Simulation summary

Crystal & System & Functional & Remark & Intrinsic coercive field from the path's steepest slope (forward) [MV/cm] & Intrinsic coercive field from the path's steepest slope (backward) [MV/cm] \\
\hline
polar orthorhombic (Pca21) Hf0.5Zr0.5O2 with Ba on 6.25% of the cation sites and Ta on 12.5% of the cation sites & stress-free, one quasi-random Hf13Zr13Ta4Ba2O64 cell, uniform polarization reversal through the tetragonal structure & r2SCAN meta-GGA & the same calculation in r2SCAN+rVV10 missed its lab check; real films switch at far lower fields & 10.2 & 14.0 \\
polar o-ZrO$_2$ with 6.25% of the cations replaced by Ga and 1.56% of the O sites left vacant as compensation & (001) thin film, in-plane biaxial strain -3%, one Zr$_{30}$Ga$_2$O$_{63}$ quasirandom supercell, homogeneous ferroelectric switching along the Pbcm path in which O²⁻ penetrates the cation planes & DFT (PBEsol) & the same calculation in r2SCAN+rVV10 missed its lab check; real films switch at far lower fields & 12.3 & 10.3 \\